{"compound": "Ti3VMo", "space_group": "P21/m", "method": "r2SCAN", "shear modulus [GPa]": 52, "modulus of elasticity [GPa]": 138}
{"compound": "Sc₂Ti₂N₃", "space_group": "C2/m", "method": "r2SCAN", "shear modulus [GPa]": 138, "modulus of elasticity [GPa]": 333}
{"compound": "ThRe₂SiC", "space_group": "Cmcm", "method": "r2SCAN", "shear modulus [GPa]": 84, "modulus of elasticity [GPa]": 224}
{"compound": "AgMg₂InS₄", "space_group": "Pmn2₁", "method": "r2SCAN", "shear modulus [GPa]": 18, "modulus of elasticity [GPa]": 48}
{"compound": "W₂MnB₂", "space_group": "P4/mbm", "method": "r2SCAN", "shear modulus [GPa]": 207, "modulus of elasticity [GPa]": 510}
{"compound": "Ir₅Sn₇", "space_group": "I4mm", "method": "r2SCAN", "shear modulus [GPa]": 68, "modulus of elasticity [GPa]": 179}
{"compound": "NaAgPdSe2", "space_group": "Cmc21", "method": "r²SCAN+rVV10", "shear modulus [GPa]": 16, "modulus of elasticity [GPa]": 43}
{"compound": "ScNiGe", "space_group": "Pnma", "method": "r2SCAN", "shear modulus [GPa]": 69, "modulus of elasticity [GPa]": 177}
{"compound": "SrSn₃O₄", "space_group": "P6̄2c", "method": "r2SCAN", "shear modulus [GPa]": 23, "modulus of elasticity [GPa]": 59}
{"compound": "Sc3Ti5N8", "space_group": "R-3m", "method": "PBEsol", "shear modulus [GPa]": 193, "modulus of elasticity [GPa]": 467}
{"compound": "MgCd₂Se₂S", "space_group": "Cmc2₁", "method": "r2SCAN", "shear modulus [GPa]": 16, "modulus of elasticity [GPa]": 45}
{"compound": "CuInP₂Se₆", "space_group": "R3̄", "method": "r²SCAN+rVV10", "shear modulus [GPa]": 18, "modulus of elasticity [GPa]": 45}
{"compound": "YHf₃N₄", "space_group": "P6₃/mmc", "method": "r2SCAN", "shear modulus [GPa]": 161, "modulus of elasticity [GPa]": 396}
{"compound": "FePd₅", "space_group": "Cmmm", "method": "r2SCAN", "shear modulus [GPa]": 66, "modulus of elasticity [GPa]": 177}
{"compound": "Na₂MnS₂", "space_group": "Ibam", "method": "r²SCAN+rVV10", "shear modulus [GPa]": 18, "modulus of elasticity [GPa]": 45}
{"compound": "SnP₂Se₃S₃", "space_group": "R3", "method": "r²SCAN+rVV10", "shear modulus [GPa]": 16, "modulus of elasticity [GPa]": 39}
{"compound": "Ca₂TeS", "space_group": "R3m", "method": "r²SCAN+rVV10", "shear modulus [GPa]": 3, "modulus of elasticity [GPa]": 10}
{"compound": "Li₈Fe₄O₁₁", "space_group": "P1", "method": "r²SCAN+U+rVV10", "shear modulus [GPa]": 63, "modulus of elasticity [GPa]": 157}
{"compound": "Co2PdTe6", "space_group": "P-31m", "method": "r²SCAN+rVV10", "shear modulus [GPa]": 24, "modulus of elasticity [GPa]": 63}
{"compound": "Mg2V4O9", "space_group": "P-1", "method": "r²SCAN+U", "shear modulus [GPa]": 97, "modulus of elasticity [GPa]": 251}
{"compound": "FeSbO₄", "space_group": "Cmmm", "method": "r²SCAN+U", "shear modulus [GPa]": 103, "modulus of elasticity [GPa]": 265}
{"compound": "Sr₂Sb", "space_group": "I4/mmm", "method": "r²SCAN+rVV10", "shear modulus [GPa]": 23, "modulus of elasticity [GPa]": 55}
{"compound": "MgGe2Sb2", "space_group": "Cmcm", "method": "r²SCAN+rVV10", "shear modulus [GPa]": 19, "modulus of elasticity [GPa]": 49}
{"compound": "In₅Te₆", "space_group": "C2/m", "method": "r²SCAN+rVV10", "shear modulus [GPa]": 23, "modulus of elasticity [GPa]": 59}
{"compound": "NiV₃O₈", "space_group": "P1", "method": "r²SCAN+U", "shear modulus [GPa]": 62, "modulus of elasticity [GPa]": 164}
{"compound": "Nb3Rh7", "space_group": "C2/m", "method": "r2SCAN", "shear modulus [GPa]": 123, "modulus of elasticity [GPa]": 319}
{"compound": "CuV2(PO4)3", "space_group": "C2", "method": "r²SCAN+U", "shear modulus [GPa]": 52, "modulus of elasticity [GPa]": 136}
{"compound": "half-Heusler TiPtSn", "method": "r²SCAN+rVV10", "shear modulus [GPa]": 64, "modulus of elasticity [GPa]": 169}
{"compound": "BiSc3S6", "space_group": "Fdd2", "method": "r²SCAN+rVV10", "shear modulus [GPa]": 35, "modulus of elasticity [GPa]": 88}
{"compound": "Ag₂GaAlS₄", "space_group": "I4̄", "method": "r2SCAN", "shear modulus [GPa]": 20, "modulus of elasticity [GPa]": 55}
{"compound": "CaLa₂CoO₆", "space_group": "R3̄", "method": "r²SCAN+U", "shear modulus [GPa]": 52, "modulus of elasticity [GPa]": 138}
{"compound": "BaCa5O6", "space_group": "C2/m", "method": "r2SCAN", "shear modulus [GPa]": 65, "modulus of elasticity [GPa]": 162}